Simulation summary

At the optB86b-vdW level, tetragonal intermetallic Rh₂VSn in I4/mmm, #139 shows a magnetization M of 0.30 Bohr magnetons per atom.